Simulation summary

With r2SCAN, we obtain for a Sb substitutional on Bi (SbBi) (site 2 of 2) in GeBi₄Te₇ [P3̄m1, no. 164] (substitution level 1/12) (remark: doubtful: it includes the strain energy of another functional's geometry) a substitution energy E_sub of 0.3 eV.
Calculations on a B substitutional on C (BC) (site 2 of 3) in Hf₄Zr₃C₃N₄ [Cm, no. 8] (substitution level 1/9) with r2SCAN+SOC (remark: doubtful: it includes the strain energy of another functional's geometry) yield a substitution energy E_sub of 1.1 eV.
With BEEF-vdW, we obtain for a Hg substitutional on Ag (HgAg) in silver tricyanomethanide [Ima2, no. 46] (substitution level 1/4) (remark: doubtful: it relaxed to a cell whose proportions differ from the given one's by over 8%) a substitution energy E_sub of 1.2 eV.
Calculations on a Tl substitutional on Ga (TlGa) in ordered Ba₀.₅Ca₀.₅ZnGa [P3̄m1, no. 164] (substitution level 1/8) with r2SCAN+rVV10+SOC yield a substitution energy E_sub of 0.1 eV.
Calculations on As substituting for Hg (site 1 of 2) in Cd4Hg2SSe5 [R3] (1 in 4) with PBEsol (remark: doubtful) yield a substitution energy E_sub of 1.9 eV.
With N12, we obtain for a Se substitutional on N (SeN) in Ti₂InN MAX phase (substitution level 1/8) a substitution energy E_sub of 3.4 eV.
Calculations on P substituting for As (site 2 of 2) in Y4SiAs2Se [I-4m2] (1 in 8) with r2SCAN yield a substitution energy E_sub of -0.1 eV.
Calculations on a Sb substitutional on As (SbAs) (site 2 of 3) in Ga₅Al₂PAs₆ [I4̄m2, no. 119] (substitution level 1/12) with r2SCAN yield a substitution energy E_sub of 0.7 eV.
Calculations on Ga substituting for Zn in Ti3Zn2O [P4132] (1 in 8) with vdW-DF2 (remark: doubtful: it includes the strain energy of another functional's geometry) yield a substitution energy E_sub of -0.4 eV.
Calculations on a Se substitutional on C (Se_C) in vanadium aluminum carbide MAX phase [P6₃/mmc, no. 194] (substitution level 1/8) with r2SCAN yield a substitution energy E_sub of 4.2 eV.
With r2SCAN, we obtain for a Hf substitutional on Ca (HfCa) in calcium stannate [R3̄, no. 148] (substitution level 1/6) (remark: doubtful: two programs disagree under PBEsol) a substitution energy E_sub of -0.1 eV.
Calculations on a Nb substitutional on Hf (NbHf) in HfTiGe [P4/nmm, no. 129] (substitution level 1/8) with BLYP (remark: doubtful: it includes the strain energy of another functional's geometry) yield a substitution energy E_sub of 0.6 eV.
With r2SCAN+D3(BJ), we obtain for a Pt substitutional on Al (PtAl) in rhombohedral BiAlO₃ (substitution level 1/8) a substitution energy E_sub of 9.4 eV.
With vdW-DF3-opt2, we obtain for a Si substitutional on Ga (SiGa) in Sc₂Pt₂Ga [Immm, no. 71] (substitution level 1/6) a substitution energy E_sub of 0.0 eV.
Calculations on a Pb substitutional on Ga (PbGa) in In₂GaP₂Sb [Imm2, no. 44] (substitution level 1/5) with SG4 (remark: doubtful: it includes the strain energy of another functional's geometry) yield a substitution energy E_sub of 1.7 eV.
With PET-OMAD-S (machine-learned potential), we obtain for a Hf substitutional on Ti (HfTi) in TiRuSi [Pnma, no. 62] (substitution level 1/8) a substitution energy E_sub of -0.2 eV.
With vdW-DF3-opt2, we obtain for P substituting for S (6-fold site) in AgBi2S3F [P21/m] (1 in 12) a substitution energy E_sub of 1.6 eV.
Calculations on a Hg substitutional on Ag (HgAg) in AgSnBi [F4̄3m, no. 216] (substitution level 1/8) with HSE06 (remark: doubtful: it includes the strain energy of another functional's geometry) yield a substitution energy E_sub of 0.3 eV.
Calculations on a Li substitutional on Zn (LiZn) in Zr₂Cu₂Zn [P4/mbm, no. 127] (substitution level 1/6) with PET-OMat-S (machine-learned potential) yield a substitution energy E_sub of 0.9 eV.
Calculations on an In substitutional on Pd (InPd) in TiPd₂ [I4/mmm, no. 139] (substitution level 1/18) with r2SCAN+rVV10+SOC yield a substitution energy E_sub of -0.2 eV.
With BEEF-vdW, we obtain for an As substitutional on Si (AsSi) in Ca₄Al₃Si [Pmm2, no. 25] (substitution level 1/4) a substitution energy E_sub of -1.2 eV.
With LDA, we obtain for a P substitutional on S (PS) (next to 4 Zn) in MgZn₂S₃ [P31m, no. 157] (substitution level 1/18) (remark: doubtful: it includes the strain energy of another functional's geometry) a substitution energy E_sub of 2.9 eV.
Calculations on Cd substituting for Ag in 2H-AgNiO2 [P63/mmc] (1 in 8) with r2SCAN yield a substitution energy E_sub of -0.6 eV.
Calculations on a Na substitutional on K (NaK) in potassium niobate [P4mm, no. 99] (substitution level 1/8) with PBEsol yield a substitution energy E_sub of 0.3 eV.
With PBEsol, we obtain for a Rh substitutional on Ir (RhIr) (next to 8 Ir and 4 Ni) in Ir₃Ni₄ [I4/mmm, no. 139] (substitution level 1/15) a substitution energy E_sub of 0.0 eV.
Calculations on Te substituting for P in AsP [R-3m] (1 in 26) with rVV10 yield a substitution energy E_sub of 0.9 eV.
Calculations on a Zn substitutional on Ti (ZnTi) in geikielite (magnesium titanate) [R3̄, no. 148] (substitution level 1/8) with MACE-MPA-0 (machine-learned potential) yield a substitution energy E_sub of 8.3 eV.
Calculations on a Na substitutional on Ca (NaCa) in calcium gallate [Fd3̄m, no. 227] (substitution level 1/4) with r2SCAN+D3(BJ)-ATM yield a substitution energy E_sub of 4.8 eV.
With r2SCAN, we obtain for a S substitutional on O (SO) in AuO [I4₁/a, no. 88] (substitution level 1/16) a substitution energy E_sub of 0.2 eV.
With WC, we obtain for Mg substituting for Si in ZrSiO4 [I41/amd] (1 in 6) (remark: doubtful: it includes the strain energy of another functional's geometry) a substitution energy E_sub of 7.1 eV.
With PBEsol, we obtain for a P substitutional on As (PAs) in InAsS₄ [I4̄, no. 82] (substitution level 1/5) a substitution energy E_sub of -1.1 eV.
With PET-OMat-S (machine-learned potential), we obtain for a S substitutional on Se (SSe) (next to 5 Ag and 1 Te) in ordered Ag₂Te₀.₅Se₂.₅ [I4/m, no. 87] (substitution level 1/15) a substitution energy E_sub of 0.1 eV.